First-principles data

With DFT (PBEsol), we obtain for the (0001) surface of ScPt2Zn2Ga2 [R-3m] (13.8 Å film) an average DOS within approximately ±0.2 eV of the Fermi level of 0.489 states/eV per atom.
Calculations on an Al substitutional on B in hR24-B3W (substitution level 1/24) with optB88-vdW yield an average DOS within approximately ±0.4 eV of the Fermi level of 0.115 states/eV per atom.